Calculations on hydrolytic cleavage of the silicon–carbon bond in Si(OH)₃-CH₂SiH₃ (a molecular model for SiC or SiCO) by liquid water (1 further explicit water, in pure water, direct path with no adduct) with ωB97M-V/C-PCM//B3LYP-D4 (remark: this method missed its lab check) yield a free energy of activation ΔG_act (25 °C, max. rise from reactants or any prior minimum) of 197.4 kJ mol⁻¹ and a log10 of the pseudo-first-order Eyring rate constant per bond in s⁻¹ at 25 °C in pure water of -21.8. With PBE0-D3(BJ)/SMD//B3LYP-D4, we obtain for the cleavage of the Si–F bond in the Si(SiH₃)₃–F cluster model of halogen-etched silicon by OH⁻ in aqueous solution (associative pathway, 4 additional explicit waters, etchant concentration 1 mol/L) (remark: this method missed its lab check) a free energy of activation ΔG_act (25 °C, max. rise from reactants or any prior minimum) of 20.3 kJ mol⁻¹ and a log10 of the reaction rate per bond in 1/s from the Eyring equation at 25 °C with 1 M etchant of 9.2. Calculations on the aqueous-phase hydrolysis of the Si-N linkage by H₃O⁺ in the Si(CH₃)₃-NHSiH₃ cluster representing SiCN (plus 3 explicit H2O, etchant conc. 1 M, proceeding directly with no adduct on a path other than the lowest found) with ωB97M-V/SMD//B3LYP-D4 (remark: this method missed its lab check; ωB97M-V's Si-N barriers are far below those from measured etch rates) yield a free energy of activation ΔG_act (25 °C, max. rise from reactants or any prior minimum) of 35.3 kJ mol⁻¹. With ωB97M-V/SMD//B3LYP-D4, we obtain for the aqueous cleavage of the Si-H bond of Si(AsH2)(SiH3)(OH)-H (a cluster model of silicon with arsenic) by HF (3 further explicit waters, etchant at 1 mol/L, associative path) (remark: this method missed its lab check) a free energy of activation ΔG_act (25 °C, max. rise from reactants or any prior minimum) of 67.0 kJ mol⁻¹, a log10 of the reaction rate per bond in 1/s from the Eyring equation at 25 °C with 1 M etchant of 1.1 and a log10 of the bimolecular Eyring rate constant per bond (L mol⁻¹ s⁻¹, 25 °C, dilute limit) of 1.1. Calculations on aqueous-phase scission of the silicon–nitrogen bond in Si(CH₂SiH₃)(OH)₂-NHSiH₃ (a molecular model for SiCN) by the OH⁻ ion (associative pathway, 3 additional explicit waters, etchant concentration 1 mol/L) with ωB97M-V/C-PCM//B3LYP-D4 (remark: this method missed its lab check; ωB97M-V's Si-N barriers are far below those from measured etch rates) yield a free energy of activation ΔG_act (25 °C, max. rise from reactants or any prior minimum) of 71.2 kJ mol⁻¹ and a log10 of the reaction rate per bond in 1/s from the Eyring equation at 25 °C with 1 M etchant of 0.3. With r²SCAN-D4/SMD//B3LYP-D4, we obtain for the aqueous-phase scission of the Si-O linkage by HF in the Si(CH₃)(OH)₂-OSiH₃ cluster representing a low-κ SiCOH dielectric (associative pathway, 3 additional explicit waters, etchant concentration 1 mol/L) (remark: this method missed its lab check) a free energy of activation ΔG_act (25 °C, max. rise from reactants or any prior minimum) of 64.2 kJ mol⁻¹ and a log10 of the reaction rate per bond in 1/s from the Eyring equation at 25 °C with 1 M etchant of 1.5. With r²SCAN-D4/SMD//B3LYP-D4, we obtain for the aqueous cleavage of the Si-F bond of Si(OSiH3)(OH)2-F (a cluster model of fluorinated SiO2) by water (pure water, 3 explicit water molecules added, associative alternative to the lowest pathway identified) (remark: this method missed its lab check) a free energy of activation ΔG_act (25 °C, max. rise from reactants or any prior minimum) of 63.1 kJ mol⁻¹. Calculations on the aqueous cleavage of the Sn-O bond of Sn(OH)3-OZn(OH)(H2O)2 (a cluster model of an oxide of In, Ga, Zn or Sn, such as IGZO or ITO) by HF2⁻ (explicit solvation by 3 further H2O, 1 mol dm⁻³ etchant, mechanism in which the metal first coordinates the new ligand) with ωB97M-V/C-PCM//B3LYP-D4 (remark: this method missed its lab check; the metal has fewer neighbors than in many solids, so may react far more easily than its film; the metal may hold too few waters; ωB97M-V's barriers on metals are below measured ones; forms with a further bridge, which can be much lower, were left out) yield a Gibbs energy of activation at 25 °C taken as the largest increase from the reactants or any preceding minimum on or off the reaction path of 84.0 kJ mol⁻¹ and a log10 of the reaction rate per bond in 1/s from the Eyring equation at 25 °C with 1 M etchant of -1.9. Calculations on the aqueous etch step in which water breaks the Si-O bond of the Sn-silicate cluster Si(OH)₃-OSn(OH)₃ with the aid of H₃PO₄ (3 additional explicit water molecules, 1 M etchant, associative pathway, not the lowest path found) with PBE0-D3(BJ)/SMD//B3LYP-D4 (remark: this method missed its lab check; the metal has fewer neighbors than in many solids, so may react far more easily than its film; the metal may hold too few waters; forms with a further bridge, which can be much lower, were left out) yield a free energy of activation ΔG_act (25 °C, max. rise from reactants or any prior minimum) of 56.5 kJ mol⁻¹. With r²SCAN-D4/SMD//B3LYP-D4, we obtain for the splitting of the silicon–nitrogen bond of Si(OH)₂-NH in the Si(OH)₂NH(SiH₂NH)₃ ring, a molecular model of silicon nitride, on reaction with HF₂⁻ in water (associative pathway, 3 additional explicit waters, etchant concentration 1 mol/L) (remark: this method missed its lab check; ωB97M-V's Si-N barriers are far below those from measured etch rates) a free energy of activation ΔG_act (25 °C, max. rise from reactants or any prior minimum) of 39.4 kJ mol⁻¹ and a log10 of the reaction rate per bond in 1/s from the Eyring equation at 25 °C with 1 M etchant of 5.9. With r²SCAN-D4/SMD//B3LYP-D4, we obtain for the aqueous scission of the silicon–oxygen bond in Si(OH)₃-OSiH₃ (a molecular model for SiO₂) by HF in the presence of H₃O⁺ (3 additional explicit water molecules, 1 M preassociated etchant, alternative associative pathway, not the lowest path found) (remark: this method missed its lab check) a free energy of activation ΔG_act (25 °C, max. rise from reactants or any prior minimum) of 58.7 kJ mol⁻¹. Calculations on Si-N bond breaking by F⁻(aq) in SiCN modeled as a Si(NH₂)₃-NHSi(CH₃)₃ cluster (associative pathway, 3 additional explicit waters, etchant concentration 1 mol/L) with PBE0-D3(BJ)/SMD//B3LYP-D4 (remark: this method missed its lab check; ωB97M-V's Si-N barriers are far below those from measured etch rates) yield a free energy of activation ΔG_act (25 °C, max. rise from reactants or any prior minimum) of 79.9 kJ mol⁻¹ and a log10 of the reaction rate per bond in 1/s from the Eyring equation at 25 °C with 1 M etchant of -1.2. With ωB97M-V/C-PCM//B3LYP-D4, we obtain for the aqueous cleavage of the Ga-P bond of Ga(OH)2(H2O)-PH2 (a cluster model of GaP) by HBr (3 further explicit waters, etchant at 1 mol/L, its parts already together, a path on which the metal first binds the new group) (remark: this method missed its lab check; the metal has fewer neighbors than in many solids, so may react far more easily than its film; the metal may hold too few waters; ωB97M-V's barriers on metals are below measured ones) a free energy of activation ΔG_act (25 °C, max. rise from reactants or any prior minimum) of 72.3 kJ mol⁻¹ and a log10 of the reaction rate per bond in 1/s from the Eyring equation at 25 °C with the preassociated etchant complex at 1 M of 0.1. Calculations on the aqueous cleavage of the Hf-N bond of Hf(NH2)3-NHHf(NH2)3 (a cluster model of a nitrogen-rich nitride of Hf) by H3PO4 (alternative path (not the lowest found) with the incoming ligand adding to the metal first, 3 extra explicit waters, 1 M etchant) with LC-ωPBE-D3(BJ)/SMD//B3LYP-D4 (remark: this method missed its lab check; the metal has fewer neighbors than in many solids, so may react far more easily than its film; the metal may hold too few waters; ωB97M-V's barriers on metals are below measured ones; forms with a further bridge, which can be much lower, were left out) yield a free energy of activation ΔG_act (25 °C, max. rise from reactants or any prior minimum) of 92.2 kJ mol⁻¹. With PBE0-D3(BJ)/SMD//B3LYP-D4, we obtain for Zn-O bond cleavage in Zn(OH)(H₂O)₂-OGa(OH)₂(H₂O) (a cluster model for In, Ga, Zn or Sn oxides such as IGZO or ITO) by aqueous HF (explicit solvation by 3 further H2O, 1 mol dm⁻³ etchant, mechanism in which the metal first coordinates the new ligand) (remark: this method missed its lab check; the metal has fewer neighbors than in many solids, so may react far more easily than its film; the metal may hold too few waters; ωB97M-V's barriers on metals are below measured ones; forms with a further bridge, which can be much lower, were left out) a free energy of activation ΔG_act (25 °C, max. rise from reactants or any prior minimum) of 27.7 kJ mol⁻¹ and a log10 of the reaction rate per bond in 1/s from the Eyring equation at 25 °C with 1 M etchant of 7.9. With r²SCAN-D4/SMD//B3LYP-D4, we obtain for the aqueous cleavage of the Si-Si bond of SiH2(OH)-SiH2CH3 (a cluster model of carbon-doped silicon) by water (neat H₂O, direct path not via an adduct, 3 added explicit H₂O) (remark: this method missed its lab check) a free energy of activation ΔG_act (25 °C, max. rise from reactants or any prior minimum) of 126.8 kJ mol⁻¹ and a log10 of the pseudo-first-order Eyring rate constant per bond in s⁻¹ at 25 °C in pure water of -9.4. Calculations on H₃PO₄-induced scission of the Si–O linkage of SiH₃-OH in the aqueous phase (associative pathway, 3 additional explicit waters, etchant concentration 1 mol/L) with ωB97M-V/C-PCM//B3LYP-D4 (remark: this method missed its lab check) yield a free energy of activation ΔG_act (25 °C, max. rise from reactants or any prior minimum) of 63.7 kJ mol⁻¹ and a log10 of the reaction rate per bond in 1/s from the Eyring equation at 25 °C with 1 M etchant of 1.6. Calculations on the aqueous cleavage of the Si-N bond of Si(NHSiH3)3-NH2 (a cluster model of silicon nitride) by water (helped by acetic acid) (3 further explicit waters, etchant at 1 mol/L, associative path) with ωB97M-V/C-PCM//B3LYP-D4 (remark: this method missed its lab check; ωB97M-V's Si-N barriers are far below those from measured etch rates) yield a free energy of activation ΔG_act (25 °C, max. rise from reactants or any prior minimum) of 49.7 kJ mol⁻¹ and a log10 of the reaction rate per bond in 1/s from the Eyring equation at 25 °C with 1 M etchant of 4.1. Calculations on aqueous-phase scission of the silicon–oxygen bond in Si(OH)F₂-OSiH₃ (a molecular model for SiO₂) by the HF₂⁻ ion (3 additional explicit water molecules, 1 M etchant, associative pathway, not the lowest path found) with LC-ωPBE-D3(BJ)/SMD//B3LYP-D4 (remark: this method missed its lab check) yield a free energy of activation ΔG_act (25 °C, max. rise from reactants or any prior minimum) of 34.6 kJ mol⁻¹. Calculations on the aqueous cleavage of the Si-N bond of SiH2(NH2)-NHSiH3 (a cluster model of hydrogen-rich nitride or polysilazane) by OH⁻ (3 further explicit waters, etchant at 1 mol/L, associative path) with ωB97M-V/SMD//B3LYP-D4 (remark: this method missed its lab check; ωB97M-V's Si-N barriers are far below those from measured etch rates) yield a free energy of activation ΔG_act (25 °C, max. rise from reactants or any prior minimum) of 49.5 kJ mol⁻¹, a log10 of the reaction rate per bond in 1/s from the Eyring equation at 25 °C with 1 M etchant of 4.1 and a log10 of the bimolecular Eyring rate constant per bond (L mol⁻¹ s⁻¹, 25 °C, dilute limit) of 4.1. Calculations on aq. HO₂⁻ oxidation of GeH(OH)₂-SiH₃ (Ge-Si bond, cluster model for SiGe) (3 additional explicit water molecules, 1 M etchant, stepwise oxidation) with ωB97M-V/SMD//B3LYP-D4 (remark: this method missed its lab check; ωB97M-V's barriers for Ge and SiGe are far above those from measured etch rates) yield a free energy of activation ΔG_act (25 °C, max. rise from reactants or any prior minimum) of 30.1 kJ mol⁻¹, a log10 of the reaction rate per bond in 1/s from the Eyring equation at 25 °C with 1 M etchant of 7.5 and a log10 of the bimolecular Eyring rate constant per bond (L mol⁻¹ s⁻¹, 25 °C, dilute limit) of 7.5. Calculations on the aqueous cleavage of the Si-O bond of Si(CH2SiH3)(OH)2-OSiH3 (a cluster model of a low-k film or a silane's monolayer) by water (associative mechanism, in pure water, 3 extra water molecules treated explicitly) with r²SCAN-D4/SMD//B3LYP-D4 (remark: this method missed its lab check) yield a free energy of activation ΔG_act (25 °C, max. rise from reactants or any prior minimum) of 87.5 kJ mol⁻¹ and a log10 of the pseudo-first-order Eyring rate constant per bond in s⁻¹ at 25 °C in pure water of -2.5. Calculations on Si–N bond cleavage in SiH(NH₂)₂-NHSiH₃ (a cluster model of H-rich nitride or polysilazane) by HF₂⁻ in aqueous solution (3 additional explicit water molecules, 1 M etchant, associative pathway, not the lowest path found) with LC-ωPBE-D3(BJ)/SMD//B3LYP-D4 (remark: this method missed its lab check; ωB97M-V's Si-N barriers are far below those from measured etch rates) yield a free energy of activation ΔG_act (25 °C, max. rise from reactants or any prior minimum) of 83.5 kJ mol⁻¹. Calculations on the aqueous reaction of H₂SO₄ with Si(NHSiH₃)₃–NH₂ (a molecular model of silicon nitride) to cleave the Si–N linkage (associative route in 1 M pre-associated etchant with 3 extra explicit solvent waters) with ωB97M-V/SMD//B3LYP-D4 (remark: this method missed its lab check; ωB97M-V's Si-N barriers are far below those from measured etch rates) yield a free energy of activation ΔG_act (25 °C, max. rise from reactants or any prior minimum) of 31.1 kJ mol⁻¹ and a log10 of the reaction rate per bond in 1/s from the Eyring equation at 25 °C with the preassociated etchant complex at 1 M of 7.3.